Calculated properties

Ga2O3 in the amorphous state, Ga atom (bonded to 4 O; to 5 O without the defect; 2.23 Å from the defect) at an O vacancy (charge 0; the missing O was bonded to 3 Ga; nearest metals Ga at 1.5 Å, Ga at 1.7 Å, Ga at 2.2 Å, Ga at 3.3 Å and Ga at 3.5 Å) by LAK on r²SCAN geometries (remark: such values missed their lab check; a learned potential made the glass) → C_Q(⁷¹Ga) -22.0 MHz
InGaZnO4 quenched into the amorphous state at 3 K ps⁻¹, Ga atom (bonded to 4 O; 3.91 Å from the defect) at an O vacancy holding one H (charge -1; as H on metal; the missing O was bonded to 1 In and 2 Ga; nearest metals Ga at 1.6 Å, In at 1.6 Å, Ga at 2.2 Å, In at 3.1 Å and Ga at 3.6 Å) by HSE06 on r²SCAN geometries (remark: such values missed their lab check; a learned potential made the glass; metals trap two of the electrons, and in HSE06 such forms are almost never as stable as charge +1) → C_Q(⁷¹Ga) 26.8 MHz